BH2F adsorbed on Mo(110) was studied in rev-vdW-DF2, where its adsorption zero-point energy difference, adsorbed minus free state equals 0.02 eV, its adsorbate net charge from Bader charge analysis equals -0.72 e, its adsorbate-induced work function change, one adsorbate per 1.12 nm² equals 0.02 eV and its maximum harmonic vibrational wavenumber of the adsorbate equals 1835 1/cm.
cyclic surface species [C(CH(CH3)2)CH2CH2C(CH3)CHCH] on Ru(10-11) was studied in rev-vdW-DF2 (remark: some starts fell apart, so it may be short-lived), where its adsorption zero-point energy difference, adsorbed minus free state equals -0.15 eV, its adsorbate net charge from Bader charge analysis equals -0.32 e, its adsorbate-induced work function change, one adsorbate per 1.59 nm² equals -0.93 eV and its maximum harmonic vibrational wavenumber of the adsorbate equals 3017 1/cm.